| formula | symmetry | experiment | method | result |
|---|---|---|---|---|
| strontium magnesium hydride SrMgH4 | Cmc21 | - | HSE06 hybrid DFT | calculated smallest direct gap 4.26 eV |
| P2S6Zn2 | C2/m | density = 3.24 g/cm³ (monoclinic, calculated from X-ray cell) | HSE06+D3 | calculated smallest direct gap 3.51 eV; mass density 3.38 g/cc; decomposition energy (negative if stable) -20 meV/atom |
| NaN3 | P4/mbm | NaN3 (F5_1, trigonal, R-3m): density = 1.846 g/cm³ | HSE06+D3 | calculated smallest direct gap 4.79 eV; mass density 2.13 g/cc |
| rubidium calcium hydride Rb3CaH5 | P4/mmm | - | r2SCAN meta-GGA | calculated smallest direct gap 3.32 eV |